## InGaAl2N4 (P-4m2)
PBE results
hole mass (harmonic mean over directions): 0.442 m_e